DFT results

1. W at the (11-23)[1-100] symmetric tilt grain boundary in hcp Ru, substituting on the most compressed Ru site, one solute atom per 0.83 nm²: r²SCAN (remark: this method missed its lab check) energy change on moving the solute from a substitutional site in bulk Ru to the segregation site -0.03 eV
2. amorphous InGaZnO4 (a-InGaZnO4), In atom (bonded to 6 O; 3.82 Å from the defect) at an O vacancy holding two H (charge 0; as two H on metals; the missing O was bonded to 1 In, 1 Ga and 1 Zn; nearest metals Ga at 1.9 Å, Zn at 2.3 Å, In at 2.5 Å, Ga at 2.8 Å and Ga at 3.1 Å): HSE06 on r2SCAN geometries (remark: such values missed their lab check, which had only other elements; a learned potential made the glass; includes a lasting rearrangement of the glass) indium-115 quadrupolar coupling C_Q -124 MHz
3. bare m-ZrO2(-111) with adsorbed GeH4, molecularly adsorbed at 0.75 per nm²: r2SCAN+rVV10 net atoms-in-molecules (Bader) charge on the adsorbate 0.03 e, vacuum level shift upon adsorption -0.29 eV
4. free-standing (001) slab of polar orthorhombic (Pca21) Hf0.5Zr0.5O2 with 4 cation layers, alternating hafnium and zirconium planes, polar c axis, lattice relaxed in the film plane, areas taken as cut, both faces bare and named by the polarization as cut: r2SCAN+rVV10 (remark: not checked against measurements; the film left that phase as it relaxed, and what it became depends on the search) ECoN in cation layer 1 (numbered from the positive face of the polarization) 5.1, ECoN in cation layer 2 (numbered from the positive face of the polarization) 6.2, ECoN in cation layer 3 (numbered from the positive face of the polarization) 6.2, ECoN in cation layer 4 (numbered from the positive face of the polarization) 5.1
5. the gas-phase reaction AlH(CH3)F → AlH(CH3) + F: PBE0-D3(BJ) (remark: not checked against measurements) reaction enthalpy at 298 K 640.4 kJ mol⁻¹, ΔrS at 298 K, 1 bar 130 J/(mol K)
6. reaction 2 AlH3(N(CH3)3)(g) + Rh(CH2CHCH2)(CO)2(g) → RhAl(s) + AlH2(CH2CHCH2)(g) + 2 N(CH3)3(g) + 2 CO(g) + 2 H2(g): ωB97M(2) with measured sublimation enthalpies and rev-vdW-DF2's formation energy of the solid (remark: the same calculation in ωB97M-V missed its lab check) 298 K reaction enthalpy -0.40 eV
7. isolated neutral Ne–Ta atom pair, lowest-energy state found, zero impact parameter, as a function of c.m. collision energy: scalar-relativistic LDA (remark: not checked against measurements) minimum approach distance at an energy of 1000 eV 0.509 Å, minimum approach distance at an energy of 3000 eV 0.3486 Å
8. BN (space group P63mc), slip by 1/3[-12-10] on (10-10), between atomic planes 1.47 Å apart: LDA on r2SCAN geometries (remark: not checked against measurements) unstable stacking fault energy γ_usf with relaxation only normal to the slip plane 6244 mJ/m²
9. wurtzite AlN co-doped with Mg (16.7% of cation sites) and Zr (16.7% of cation sites), (0001) film, in-plane biaxial strain +3%, a single quasi-random Al32Mg8Zr8N48 configuration: r2SCAN+rVV10 ECN of Al 3.9, d_mean(Al), bond length 1.924 Å, ECN of Mg 4.0, d_mean(Mg), bond length 2.096 Å, ECN of Zr 4.1, d_mean(Zr), bond length 2.091 Å
10. zinc monoxide, Pd interstitial defect: r2SCAN with HSE06 band edges (remark: a lower state may be missing; a further charge may be stable; a charge may not be stable) most positive stable charge 3 e
11. the gas-phase reaction BHEt2 → BEt2 + H: PBE0-D3(BJ) (remark: not checked against measurements) bond dissociation enthalpy (BDE) at 298 K 414.0 kJ mol⁻¹, molar reaction entropy Δ_rS_m at 298 K and 1 bar 116 J/(mol K)
12. amorphous Ta2O5 with 4.7 OH per nm², reaction [C4H9S]* + MoO2Cl2 → Cl* + [C4H9S]MoO2Cl at a full inhibitor layer of butanethiol (bound by BuSH + OH* → C4H9S* + H2O; 3.1 per nm²), 1.27 nm² cell, gas at 10 Pa: transition-state theory on ωB97M-V//r2SCAN+rVV10 (remark: not checked against measurements; an unconfirmed saddle; one patch of a glass that a learned potential made; the slab has a lower form; with estimated vibrations) Arrhenius Ea of the reaction from the adsorbed state at 400 °C 0.63 eV, log k (base 10, k in s⁻¹) for the surface reaction from the adsorbed state at 400 °C 8.5, log10 of the reverse rate constant in s⁻¹ at 400 °C 7.6, log10 of the reactive sticking coefficient at 400 °C -2.9
13. La-substituted ZnO (P63mc, Zn-site dopant fraction 6.25%, dopant concentration 2.6×10²¹ cm⁻³), periodically doped with neutral impurities, r2SCAN cell parameters from before doping, excluding SOC: TASK on r2SCAN geometries (remark: not checked against measurements) Fermi level position above the conduction band edge of the undoped host in the rigid-band approximation (RBA) at the same electron count 1.711 eV, DOS(EF) of the pristine host under equivalent rigid-band electron doping 3.2e+21 per eV per cm³
14. otherwise H-covered Ge(110), reaction SnH3* → SnH* + H2(g) (elimination from an adsorbed fragment; the group's H leaves with one of its own H atoms) at two bonded surface atoms (Ge-SnH3 and Ge-H), 1.36 nm² cell: ωB97M-V//r2SCAN+rVV10 with a CCSD(T) cluster correction (remark: not checked against measurements; a higher saddle may lie on the way; the surface rearranged as it relaxed) E_act 1.61 eV, ΔE‡_rev (adsorbed products) 1.12 eV
15. brookite TiO2 with 2 Ba for Ti and 2 O vacancies in 8 formula units, lowest arrangement found, stress-free, space group Pc: r2SCAN+rVV10 (remark: not checked against measurements; the brookite cell is probably only metastable; the brookite cell is partly reconstructed; the brookite cell's phonons weren't tested) shortest cell length 5.603 Å, intermediate unit-cell length 5.740 Å, largest lattice constant 10.072 Å, formula-unit volume 40.35 Å3, greatest distance of any atom from its ideal site 1.26 Å
16. gaseous ZrI3, name: zirconium triiodide: r2SCAN-D4//ωB97X-D3(BJ) (remark: not checked against measurements) adiabatic ionisation energy 7.34 eV
17. amorphous In-Zn oxide (In:Zn = 5:1), In atom (bonded to 6 O; 2.57 Å from the defect) at an O vacancy holding two H (charge +2; as one H on metal and a hydroxyl; the missing O was bonded to 3 In; nearest metals In at 2.1 Å, In at 2.1 Å, In at 2.3 Å, In at 3.4 Å and In at 3.6 Å): r²SCAN (remark: not checked against measurements; a learned potential made the glass; includes a lasting rearrangement of the glass; without the cell's charged background, about 0.2 eV higher per unit of positive charge; with the core hole its sign may differ) initial-state chemical shift of the In 1s binding energy from its mean in the defect-free film -0.42 eV, initial-state In 1s core-level binding energy shift relative to the same atom in the defect-free structure -0.04 eV
18. the gas-phase ion-pair formation e⁻ + GaH(AsH3) → Ga(AsH3)⁺ + H⁻ + e⁻: ωB97M-V//ωB97X-D3(BJ) (remark: not checked against measurements) thermochemical threshold Eth(0 K) 7.43 eV
19. an O vacancy in amorphous In-Zn oxide (In:Zn = 1:2), 156-atom sample no. 1: HSE06 (relaxed in HSE06) (remark: a learned potential made the glass; not checked against measurements; the highest saddle's energy is only estimated) percolation threshold energy for long-range hopping above the most stable site, charge state +2 1.30 eV
20. gaseous SnEtCl, name: chloro(ethyl)tin: ωB97M-V//ωB97X-D3(BJ) Sn 5p AO contribution to the ionized MO (vertical ionization) 33 %, C 2p AO contribution to the ionized MO (vertical ionization) 32 %, Sn 5s AO contribution to the ionized MO (vertical ionization) 16 %, Cl 3p AO contribution to the ionized MO (vertical ionization) 9 %, H 1s AO contribution to the ionized MO (vertical ionization) 6 %, root-mean-square radius of the orbital emptied on vertical ionisation 2.0 Å
21. (101)-oriented alpha-cristobalite SiO2 with 4.9 Q3 Si-OH surface sites per nm², band of the antisymmetric C-H stretch of CH3 bonded to O (4 modes per cell) at the reacting site after the step O-H* + Si(nPr)(OMe)3 → O-Si(nPr)(OMe)2* + MeOH, slab model with a cell area of 1.6 nm²: rev-vdW-DF2 (remark: such values missed their lab check in r2SCAN+rVV10; the product may have lower forms) intensity-weighted average harmonic wavenumber 3022 cm⁻¹
22. 211 MAX phase Ta2AlC, r2SCAN-relaxed structure: r²SCAN specific Sharvin conductance, (0001) plane 0.240 ×10¹⁵ S/m², specific Sharvin conductance, (10-10) plane 0.639 ×10¹⁵ S/m², specific Sharvin conductance, (11-20) plane 0.656 ×10¹⁵ S/m², specific Sharvin conductance, (10-11) plane 0.631 ×10¹⁵ S/m²
23. zinc-blende boron monophosphide (space group F-43m), W interstitial defect: HSE (remark: a lower state may be missing; unreliable, as a larger cell changes the relaxation energy greatly; this method missed its lab check on levels) mean phonon energy Eph for capture of an electron by the +1 charge state 28 meV
24. non-crystalline SiO2 with 1 mol of OH per 6 mol of Si (simulation cell Si36O75H6), one Xe atom, at the migration bottleneck of one model cell, inside a ring containing 9 Si and 9 O, centre 0.57 Å from the nearest atom of the guest-free glass, minimum guest–host distance 2.67 Å (Xe–H): rev-vdW-DF2 on r2SCAN+rVV10 geometries (remark: not checked against measurements; the glass is a bond-switching model) gas permeation barrier, taken as the maximum insertion energy along the easiest path through the glass with respect to the free gas 2.92 eV, Ea for diffusion (highest transition state on the easiest route through the glass vs. the most stable site) 3.16 eV